Computed values

Ge4Se3S (space group P-1), point defect Ir_Ge, ordered alloy, 2i site coordinated by 1 S and 2 Se, mean distance 2.53 Å / HSE06 / d_min(Ir–S), q = +1: 2.41 angstrom / displacement of Ir from the lattice site in charge state +1: 0.97 angstrom / d_min(Ir–S), q = 0: 2.41 angstrom / displacement of Ir from the lattice site in charge state 0: 0.95 angstrom / d_min(Ir–S), q = -1: 2.42 angstrom / displacement of Ir from the lattice site in charge state -1: 0.92 angstrom
h-BN, V_B-Si_B complex, at the measured lattice, charge -3, spin 1/2, about C1 symmetry, nucleus: N with 2 B at 1.44 to 1.57 Å and 1 Si at 1.69 Å, part of the defect, 1.69 Å from the atom with the most spin / HSE06 / isotropic hyperfine parameter A_iso of ¹⁴N: 24.8 MHz / ¹⁴N dipolar HFCC A_dip (A∥ = A_iso + 2A_dip): 4.30 MHz / ¹⁴N quadrupole coupling constant e²qQ/h: -3.32 MHz / EFG asymmetry parameter η: 0.43 / local spin population from Voronoi analysis: 0.075 electrons / integrated s spin density inside the atomic PAW sphere: 0.009 electrons
HfF3-NHHf(OH)3 + HF/H3O⁺ reaction (aq, Hf–N cleavage, cluster model of oxidized Hf nitride surface), 3 more waters included explicitly, 1 mol dm⁻³ etchant with its components already associated, metal first takes up the new ligand / ωB97M-V/C-PCM//B3LYP-D4 (remark: this method missed its lab check; includes the metal's uptake of water; the metal may hold too few waters; forms with a further bridge, which can be much lower, were left out) / free energy of the pre-reaction complex with respect to the isolated reactants at 25 °C: -265.2 kJ/mol / ΔG of TS1 for Hf-F bond formation at 25 °C with respect to the separate reactants: -239.4 kJ/mol / G_rel of the intermediate after coordination of a new non-water ligand to the metal and before bond cleavage (25 °C, reference: separated reactants): -313.7 kJ/mol / G_rel(TS2) at 25 °C (Hf–N bond rupture, isolated reactants = 0): -273.6 kJ/mol / ΔG of the product complex vs. separated reactants (25 °C): -406.9 kJ/mol
SiO2(101) (α-cristobalite, 4.9 single silanols/nm²), band of the torsion of OH bonded to Si (mixed with the bend of OH bonded to Si; one mode per cell) at the reacting site after the step O-HfI3* + NH3 → O-HfI2(NH2)* + HI (earlier: HfI4 binds at O-H and loses I as HI), slab model with a cell area of 1.6 nm² / rev-vdW-DF2 (remark: not checked against measurements; the product may have lower forms) / IIR per cell (E ⊥ surface): 0.5 km/mol
cubic Sc2O3 (space group Ia-3), Zr on Sc's site next to interstitial H, charge 0, on the Sc site with 6 O at 2.08 to 2.16 Å, atom: Zr with 1 H at 2.03 Å and 6 O at 2.07 to 2.22 Å, part of the defect / r2SCAN / ground-state Bader charge of Zr: 2.57 e
V_O near the a-ZrO2/a-Al2O3 interface, at a depth of 0.0 Å in amorphous Al2O3 from interface 1, with 2 Al and 1 Zr nearest neighbors, EF = E_VBM of a-ZrO2, relative to molecular O2 / HISS (remark: one site in one model; a lower structure may be missing; not checked against measurements) / ΔEf, charge state +2: -4.17 eV
gas-phase silylation reaction Ti(CH3CH(CH3)O)4 + SiH4 → Ti(CH3CH(CH3)O)3(SiH3) + CH3CH(CH3)OH / transition-state theory with Eckart tunneling on r2SCAN-D4//ωB97X-D3(BJ) (remark: not checked against measurements) / common logarithm of the high-pressure limiting rate coefficient in cm³ molecule⁻¹ s⁻¹ at 100 °C: -33.9 / common logarithm of the high-pressure limiting rate coefficient in cm³ molecule⁻¹ s⁻¹ at 200 °C: -29.5 / common logarithm of the high-pressure limiting rate coefficient in cm³ molecule⁻¹ s⁻¹ at 300 °C: -26.6 / common logarithm of the high-pressure limiting rate coefficient in cm³ molecule⁻¹ s⁻¹ at 400 °C: -24.6
cubic diamond (Fd-3m) with 1.56% substitution of C by Sb (dopant density 2.8×10²¹ cm⁻³), periodically repeated neutral dopants, lattice constants fixed at the undoped r2SCAN values, no SOC / r2SCAN (remark: not checked against measurements) / energy shift upon doping of the lowest component of the split valence band maximum: -1.755 eV / spectral weight w of the lowest-lying state split from the VB edge: 8 % / Ev(doped) − Ev(undoped) for the second-lowest sublevel of the split edge: 0.141 eV / spectral weight of the second-lowest sublevel of the split valence band edge: 88 %
In2O3 in the amorphous phase, O atom (bonded to 3 In; 3.11 Å from the defect) at an O vacancy with one H 3.3 Å away (charge -1; as H on metal; the missing O was bonded to 3 In; the metals nearest to the vacant site are In at 1.4 Å, In at 1.9 Å, In at 2.3 Å, In at 3.1 Å and In at 3.8 Å) / r2SCAN (remark: such values missed their lab check; a learned potential made the glass; metals trap two of the electrons, and in HSE06 such forms are almost never as stable as charge +1) / ¹⁷O C_Q: 5.22 MHz / EFG asymmetry parameter η: 0.48
a-InGaZnO4 with 6.9 surface OH sites per nm², band of the O-H stretch of OH bonded to Ga and In (2 modes per cell) at the reacting site before the step O-H* + O-AlCl2* → (O)2AlCl* + HCl (earlier: AlCl3 monomer binds at O-H and loses Cl as HCl), slab model with a cell area of 1.2 nm² / rev-vdW-DF2 (remark: such values missed their lab check in r2SCAN+rVV10; one small patch, and a learned potential made the glass; other bonds also changed, which the equation doesn't show) / harmonic vibrational frequency (intensity-weighted average): 3623 1/cm
cleavage of the Si–Ge bond by HF in water for the SiH2(GeH3)-GeH3 cluster model of SiGe, 1 further explicit water, etchant at 1 mol/L, associative path / ωB97M-V/SMD//B3LYP-D4 (remark: this method missed its lab check; ωB97M-V's barriers for Ge and SiGe are far above those from measured etch rates) / in vacuo electronic energy contribution to the free energy of activation at 25 °C: 186.3 kJ/mol / continuum solvation contribution to the Gibbs energy of activation at 25 °C: -95.7 kJ/mol / zero-point vibrational energy (ZPVE) contribution to the Gibbs energy of activation at 25 °C: 4.1 kJ/mol / thermal enthalpy correction to ΔG‡ (excluding ZPE) at 25 °C: 2.2 kJ/mol / −TΔS contribution to ΔG‡ at 25 °C: 37.1 kJ/mol
amorphous ZrO2 between TiN(001) electrodes with 5.2 more O per nm², added O atom (bonded to 6 Ti at 2.19 to 2.21 Å; 4.3 Å into the electrode from the electrode's outer plane) at O on N's site (4.3 Å into the electrode from the electrode's outer plane) in a stack / LAK ΔSCF on r2SCAN geometries (remark: atoms' shifts narrowly missed their lab check; one small model of the interface) / O 1s core-electron binding energy (CEBE) from the Fermi level, with one-line calibration to experiment: 531.59 eV
hydrogen-passivated Ge(100)-2×1 surface with one hydrogen atom on each dimer atom, etch step (*Ge)2(*GeH)Ge(OCH3) + HCl(g) → (*Ge)2GeCl(OCH3) + *GeH2 (HCl breaking the Ge-Ge dimer bond), lateral cell size: 1.28 nm² / HSE06-D3(BJ)//r2SCAN+rVV10 (remark: r2SCAN+rVV10 missed its lab check on barriers; a proton is already shared or passed in the adsorbed state) / activation energy from the adsorbed state: 1.65 eV
3C-SiC (space group F-43m), P on Si's site next to interstitial H, 3C polytype, charge +1, spin 1/2, about C3v symmetry, nucleus: C with 1 H at 1.09 Å and 3 Si at 1.86 Å, 2.82 Å from the atom with the most spin / DD-PBE0 on HSE06 geometries (remark: this charge is never the stable one) / isotropic ¹³C hyperfine coupling constant: 38.2 MHz / dipolar ¹³C hyperfine coupling constant T (A∥ = a_iso + 2T): 5.80 MHz / local spin population from Voronoi analysis: 0.043 electrons
initially bare Si(100), with buckled dimers (p(2×2)), after adsorbing 13.5 F per nm², removal of one surface atom as SiF4(g), 1.18 nm² cell / HSE06//r2SCAN+rVV10 (remark: not checked against measurements; a rebuilt layer, which a real surface needn't reach; an upper bound) / energy of removal at the most favourable site found, using surface ligands where any are needed: 1.23 eV
clean rutile GeO2(110) surface after O → 2 Br exchange at 0.9 O sites per nm², reaction O(surface) + 2 HBr(g) → 2 Br(surface) + H2O(g), in-plane supercell area: 1.07 nm2 / HSE06//r2SCAN+rVV10 (remark: not checked against measurements; sensitive to the slab's thickness) / integral reaction energy at this coverage, averaged from zero coverage: -0.94 eV
few-layer MoSe2 (N = 4) with AbA BaB AbA BaB stacking order, registry given bottom first, anions in caps / optB86b-vdW (remark: not checked against measurements; sensitive to the choice of valence shells) / per-interface interlayer cohesive energy: 25.35 meV/Å²
As2Se3 glass, one CO2 molecule, energetically preferred site in one glass model, centered 2.37 Å from the nearest atom of the unperturbed network, closest approach O–As at 2.97 Å / PBE0-D3(BJ) on r2SCAN+rVV10 geometries (remark: not checked against measurements; a learned potential made the glass) / solution energy (relative to the free gas, negative if bound): -0.10 eV
Ru(acac)3(ads) → Ru(CH3C(O)CHC(CH2)O)(acac)2(ads) + H(ads) on B-precovered Ru(10-15) (10.6 B/nm²), 1.69 nm² cell, acac: acetylacetonate / rev-vdW-DF2 (remark: this method missed its lab check on clean surfaces' barriers; the surface itself rearranges; the search may have missed a lower arrangement of the layer) / transition-state energy referenced to the vapor-phase reactant: -2.72 eV
reaction Ti(N(CH3)2)3(Cp)* → Ti(N(CH3)2)2(Cp)* + N(CH3)2* on Si-terminated C54-TiSi2(111) precovered with 8.8 Cl per nm², periodic surface cell of 1.82 square nanometres / harmonic transition-state theory on r2SCAN+rVV10//rev-vdW-DF2 (remark: the same calculation in rev-vdW-DF2 missed its lab check on clean surfaces' barriers; the surface itself rearranges; the layer rearranges into a lower form than its reference; an adsorbed state may be short-lived; counts from the reactant's rearranged layer; the top may be too high, as its layer is in a higher form than the reactant's; may include a further rebuilding of the surface; may be too fast, as any rise to the separated fragments isn't counted) / 200 °C forward rate constant, log10(k/s⁻¹): 0.7 / 300 °C forward rate constant, log10(k/s⁻¹): 2.4 / 400 °C forward rate constant, log10(k/s⁻¹): 3.6
amorphous indium gallium zinc oxide with an atomic ratio of In:Ga:Zn = 4:1:1, In atom (bonded to 5 O; 3.14 Å from the defect) at an O vacancy (charge +2; the missing O was bonded to 3 In; nearest metals In at 2.3 Å, In at 2.5 Å, In at 2.8 Å, In at 3.0 Å and In at 3.1 Å) / r2SCAN (remark: such values missed their lab check, which had only other elements; a learned potential made the glass) / quadrupole coupling constant C_Q of ¹¹⁵In: 295 MHz / EFG asymmetry parameter η: 0.81
Si–N bond cleavage in SiF3-NHCH3 (a cluster model of SiCN) by OH⁻ in aqueous solution, 3 added explicit waters, c(etchant) = 1 mol/L, associative path instead of the lowest path located / LC-ωPBE-D3(BJ)/SMD//B3LYP-D4 (remark: this method missed its lab check; ωB97M-V's Si-N barriers are far below those from measured etch rates) / ΔG‡(25 °C, largest rise from reactants or any earlier minimum): 46.9 kJ/mol
indium zinc oxide (amorphous, 2 In per 1 Zn), O atom (neighbours In at 2.21 Å (which has 5 O), In at 2.29 Å (5 O), In at 2.31 Å (5 O), In at 2.39 Å (5 O); 1.84 Å from the defect) at an O vacancy (charge +2; the missing O was bonded to 4 In and 1 Zn; nearest metals In at 2.3 Å, In at 2.3 Å, Zn at 2.4 Å, In at 2.4 Å and In at 2.5 Å) / LAK ΔSCF on r2SCAN geometries (remark: not checked against measurements; a learned potential made the glass; without the cell's charged background, about 0.2 eV higher per unit of positive charge) / ΔEB(O 1s) with respect to the pristine-film O average: 0.53 eV
fluorinated monoclinic HfO2(-111), with 18.3 F per nm², C atom (bonded to 3 H and N; one of 6 alike) of intact adsorbed ZrCp(NMe2)3, coverage 0.76 per nm² / r2SCAN on r2SCAN+rVV10 geometries (remark: the surface is metastable, as it has a lower form; partly dissociated, with a bond stretched by over 18%; a bond of the surface opens) / Bader charge on C in the ground state: 0.29 e / Bader atomic charge q(C) in the core-hole final state, hole charge counted: -0.80 e / adsorbate's uptake of Bader electrons in response to core ionisation (overstates the charge transfer): 0.14 / peak-to-peak variation of the initial-state carbon 1s shift among like atoms: 0.78 eV